Calculated properties

With r²SCAN+rVV10, we obtain for the etch step CH2F2(g) → CH2 (on 1 N) + 2 F (each on 1 Al) (CH2F2 breaking its C-F bond) on bare (10-10)-oriented AlN substrate (0.93 nm² cell) an E_HOMO (slab, before reaction, vs. vacuum) of -5.85 eV, a pre-reaction lowest unoccupied energy level of the slab with respect to vacuum of -2.73 eV and a change in surface-normal dipole per cell at the TS vs. the pre-reaction surface (outward positive) of 0.18 e Å.
Calculations on initially bare wurtzite ZnO(10-10), after replacing 1.5 O per nm² by 2 F each (1.34 nm² cell) with r²SCAN+rVV10 yield an energy of the slab's highest occupied electronic state, with the vacuum level at zero of -6.36 eV and a vacuum-aligned CBM energy of the slab of -5.07 eV.
Calculations on the etch step (*O)2Si(CH3)2 + HF(g) + HF(g) → (*O)SiF(CH3)2 + *OH + HF(g) (HF breaking the Si-O back bond, with a second HF as the proton's relay) on amorphous SiO2 with a surface Si-CH3 density of 4.1 nm⁻² (at the Si that starts bonded to O at 1.64, O at 1.65, C at 1.84 and C at 1.85 Å, whose 1.65 Å bond breaks, 1.45 nm² cell) with r²SCAN+rVV10 (remark: may include the release of crowding strain; one patch of a glass that a learned potential made; one site of one small amorphous model) yield a slab HOMO energy vs. vacuum after reaction, with any gas-phase product removed of -7.33 eV, a position of the slab's lowest empty electronic level after the step and loss of any gaseous product (vacuum level set to zero) of -1.29 eV and a change in supercell dipole along the outward surface normal, from the pre-reaction surface to the post-reaction surface free of gaseous products of -0.14 e Å.
Calculations on diamond(100)(2×1) + 1.0 O/nm², adsorbed on the bare symmetric-dimer surface (1.01 nm² cell) with r²SCAN+rVV10 (remark: r2SCAN+rVV10's magnetism here may be an artefact; this method missed its lab check on level shifts) yield an energy of the slab's highest occupied electronic state, with the vacuum level at zero of -6.10 eV and a vacuum-aligned CBM energy of the slab of -4.21 eV.
Calculations on the etch step (*Ge)(*GeH)(*Si)SiH + HCl(g) → (*GeH)(*Si)SiHCl + *GeH (HCl breaking the Si-Ge back bond) on H/Si0.5Ge0.5(100)-(2×1) at a coverage of one H on each dimer atom (at the Si that starts bonded to H at 1.49, Si at 2.36, Ge at 2.40 and Ge at 2.45 Å, whose 2.40 Å bond breaks, 1.22 nm² cell) with r²SCAN+rVV10 (remark: its k-points omit Γ, so the gap may be too wide; one random arrangement of the alloy) yield an E_HOMO (slab, before reaction, vs. vacuum) of -5.06 eV and a pre-reaction lowest unoccupied energy level of the slab with respect to vacuum of -3.38 eV.
With r²SCAN+rVV10, we obtain for the etch step (*Si)GeF3 + H2O(g) → *SiH + GeF3(OH)(g) (H2O breaking the last Ge-Si back bond) on H-Si(111) surface with each top Si atom singly terminated (1.15 nm² cell) (remark: its k-points omit Γ, so the gap may be too wide) an E_HOMO (slab, before reaction, vs. vacuum) of -5.98 eV, a pre-reaction lowest unoccupied energy level of the slab with respect to vacuum of -4.55 eV and a slab HOMO energy vs. vacuum after reaction, with any gas-phase product removed of -5.05 eV.
With r²SCAN+rVV10, we obtain for the etch step (*NH)2(*O)Si(OH) + HF(g) → (*NH)(*O)SiF(OH) + *NH2 (HF breaking the Si-N back bond) on NH2/OH/NH-terminated a-Si2N2O (1.7, 3.4 and 3.4 groups/nm², respectively) (at the Si that starts bonded to O at 1.62, O at 1.66, N at 1.70 and N at 1.73 Å, whose 1.73 Å bond breaks, 1.18 nm² cell) (remark: one patch of a glass that a learned potential made; one site of one small amorphous model; the surface is metastable, as it has a lower form) an E_HOMO (slab, before reaction, vs. vacuum) of -5.58 eV, a pre-reaction lowest unoccupied energy level of the slab with respect to vacuum of -1.14 eV, a change in surface-normal dipole per cell at the TS vs. the pre-reaction surface (outward positive) of -0.31 e Å and a Hirshfeld atomic charge q(N) of the reacting atom at the TS of -0.21 e.
With r²SCAN+rVV10, we obtain for the reaction N-H* + SiH2I2 → N-SiHI2* + H2 (first ligand exchange) on β-Si3N4(0001) with respective NH2 and NH surface densities of 6.0 and 6.0 nm⁻² (1.50 nm² cell) a slab HOMO energy vs. vacuum after reaction (any gas-phase product removed) of -4.90 eV, a slab ε_LUMO referenced to the vacuum level (after the step, any evolved gas removed) of -1.84 eV and a Δμ_⊥ per cell after the step vs. the surface before it (positive outward, any gas product removed) of -0.54 e Å.
With HSE06//r²SCAN+rVV10, we obtain for amorphous HfO2 with 6.7 OH/nm² after adsorption of 0.8 HCl/nm² (1.20 nm² cell) (remark: a rebuilt layer, which a real surface needn't reach; one patch of a glass that a learned potential made) an energy of the slab's highest occupied electronic state, with the vacuum level at zero of -6.71 eV and a vacuum-aligned CBM energy of the slab of -1.42 eV.
With r²SCAN+rVV10, we obtain for the etch step Br2(g) → Br (on 1 Mg) + Br (on 1 O) (Br2 breaking its Br-Br bond) on bare (100)-oriented MgO substrate (1.41 nm² cell) an E_HOMO (slab, before reaction, vs. vacuum) of -5.46 eV, a pre-reaction lowest unoccupied energy level of the slab with respect to vacuum of -1.39 eV and a change in surface-normal dipole per cell at the TS vs. the pre-reaction surface (outward positive) of -0.90 e Å.
Calculations on an inhibitor layer of trimethoxy(propyl)silane (bound by Si(nPr)(OMe)3 + H* → SiC5H13O2* + CH4O) on native copper oxide modeled as Cu2O(100) with 5.6 bridging OH nm⁻² (1.43 nm² cell, 0.7 molecules per nm²) with r²SCAN+rVV10 (remark: this layer may not form) yield a top of the occupied states of the slab on the absolute (vacuum) energy scale of -3.77 eV and a slab CBM position on the absolute (vacuum) energy scale of -2.62 eV.
Calculations on a neutral Y atom on Al's site in H-covered AlN(0001)-2×2 with N adatoms (1.00 nm² cell) with r²SCAN+rVV10 (remark: its k-points omit Γ, so the gap may be too wide) yield a highest occupied level of the slab (with Y in the top atomic layer (a covered site), relative to vacuum) of -5.67 eV, a lowest unoccupied level of the slab (with Y in the top atomic layer (a covered site), relative to vacuum) of -2.70 eV, a highest occupied level of the slab (with Y in the top atomic layer (a site that bears an adatom), relative to vacuum) of -5.26 eV and a lowest unoccupied level of the slab (with Y in the top atomic layer (a site that bears an adatom), relative to vacuum) of -1.67 eV.
With r²SCAN+rVV10, we obtain for a neutral C atom on Si's site in clean Si(001)-2×1, calculated in a cell of four dimers (1.18 nm² cell) (remark: its k-points omit Γ, so the gap may be too wide) a highest occupied level of the slab (with C in the third atomic layer (between the dimer rows), relative to vacuum) of -5.23 eV, a lowest unoccupied level of the slab (with C in the third atomic layer (between the dimer rows), relative to vacuum) of -4.90 eV, a highest occupied level of the slab (with C in the third atomic layer (under a dimer row), relative to vacuum) of -5.32 eV and a lowest unoccupied level of the slab (with C in the third atomic layer (under a dimer row), relative to vacuum) of -4.88 eV.
With r²SCAN+rVV10, we obtain for SnO2 (rutile, P4₂/mnm, clean (110) surface) (1.29 nm² cell) (remark: sensitive to the slab's thickness) an energy of the slab's highest occupied electronic state, with the vacuum level at zero of -7.84 eV and a vacuum-aligned CBM energy of the slab of -6.40 eV.
Calculations on the sixfold-coordinated site on GaF3(01-12) (2.01 nm² cell) with HSE06-D3(BJ)//r²SCAN+rVV10 yield an energy of the slab's highest occupied electronic state, with the vacuum level at zero of -11.43 eV and a vacuum-aligned CBM energy of the slab of -5.40 eV.
With r²SCAN+rVV10, we obtain for a neutral Sn atom on Si's site in hydrogen-covered Si(001) (2×1 reconstruction, lateral strain −3.0%) (2.22 nm² cell) (remark: its k-points omit Γ, so the gap may be too wide) a highest occupied level of the slab (with Sn in the third atomic layer (between the dimer rows), relative to vacuum) of -4.86 eV, a lowest unoccupied level of the slab (with Sn in the third atomic layer (between the dimer rows), relative to vacuum) of -3.74 eV, a highest occupied level of the slab (with Sn in the third atomic layer (under a dimer row), relative to vacuum) of -4.89 eV and a lowest unoccupied level of the slab (with Sn in the third atomic layer (under a dimer row), relative to vacuum) of -3.76 eV.
Calculations on the etch step (*Ge)GeF3 + HF(g) → *GeH + GeF4(g) (HF breaking the last Ge-Ge back bond; once the site has reacted with 2 HF) on H-Ge(111) surface with each top Ge atom singly terminated (1.25 nm² cell) with r²SCAN+rVV10 (remark: its k-points omit Γ, so the gap may be too wide) yield an E_HOMO (slab, before reaction, vs. vacuum) of -5.44 eV and a pre-reaction lowest unoccupied energy level of the slab with respect to vacuum of -3.98 eV.
Calculations on the reaction N-GaMe2* + NH2 → N-GaMe(CH2)* + NH3 (hydrogen abstraction by a radical; following N-H* + GaMe3 → N-GaMe2* + CH4; the grafted Ga is bonded to one N and one NH2 of the surface) on (10-10) face of GaN with all outermost Ga singly NH2-terminated and all outermost N singly H-terminated (0.99 nm² cell) with r²SCAN+rVV10 yield a slab HOMO energy vs. vacuum after reaction (any gas-phase product removed) of -5.16 eV, a slab ε_LUMO referenced to the vacuum level (after the step, any evolved gas removed) of -2.62 eV and a Δμ_⊥ per cell after the step vs. the surface before it (positive outward, any gas product removed) of 0.00 e Å.
With r²SCAN+rVV10, we obtain for a neutral N atom on Si's site in H-terminated 4H-SiC(0001) (0.98 nm² cell) (remark: its k-points omit Γ, so the gap may be too wide) a highest occupied level of the slab (with N in the top atomic layer, without that site's H, relative to vacuum) of -5.41 eV and a lowest unoccupied level of the slab (with N in the top atomic layer, without that site's H, relative to vacuum) of -3.16 eV.
With r²SCAN+rVV10, we obtain for a full inhibitor layer of dichlorodimethylsilane (bound by SiMe2Cl2 + H* → SiC2H6Cl* + HCl) on amorphous Al2O3 with 7.2 OH per nm² (1.11 nm² cell, 3.6 molecules per nm²) (remark: one patch of a glass that a learned potential made; the slab has a lower form) a top of the occupied states of the slab on the absolute (vacuum) energy scale of -6.78 eV and a slab CBM position on the absolute (vacuum) energy scale of -2.26 eV.
With r²SCAN+rVV10, we obtain for a neutral As atom on Si's site in H-terminated 4H-SiC(0001) (0.98 nm² cell) (remark: its k-points omit Γ, so the gap may be too wide) a highest occupied level of the slab (with As in the top atomic layer, without that site's H, relative to vacuum) of -6.22 eV and a lowest unoccupied level of the slab (with As in the top atomic layer, without that site's H, relative to vacuum) of -3.15 eV.
With r²SCAN+rVV10, we obtain for initially clean anatase TiO2(101) after adsorption of 2.6 HCl/nm² (1.16 nm² cell) an energy of the slab's highest occupied electronic state, with the vacuum level at zero of -7.92 eV and a vacuum-aligned CBM energy of the slab of -5.55 eV.
With r²SCAN+rVV10, we obtain for a neutral Si atom on Al's site in adsorbate-free AlN(11-20) (1.07 nm² cell) (remark: includes a rearrangement of the surface; its k-points omit Γ, so the gap may be too wide; the reference has a trapped carrier, so it depends on that one's depth) a highest occupied level of the slab (with Si in the fourth atomic layer, relative to vacuum) of -3.27 eV and a lowest unoccupied level of the slab (with Si in the fourth atomic layer, relative to vacuum) of -2.50 eV.
Calculations on a full inhibitor layer of trimethoxy(propyl)silane (bound by Si(nPr)(OMe)3 + H* → SiC5H13O2* + CH4O) on OH-terminated a-WO3 (4.1 OH/nm²) as a model for tungsten native oxide (1.46 nm² cell, 2.0 molecules per nm²) with r²SCAN+rVV10 (remark: one patch of a glass that a learned potential made) yield a top of the occupied states of the slab on the absolute (vacuum) energy scale of -6.50 eV and a slab CBM position on the absolute (vacuum) energy scale of -4.44 eV.
With r²SCAN+rVV10, we obtain for fluorinated bixbyite In2O3(111), with 3.4 bridging F per nm² (1.78 nm² cell) an energy of the slab's highest occupied electronic state, with the vacuum level at zero of -7.25 eV and a vacuum-aligned CBM energy of the slab of -5.48 eV.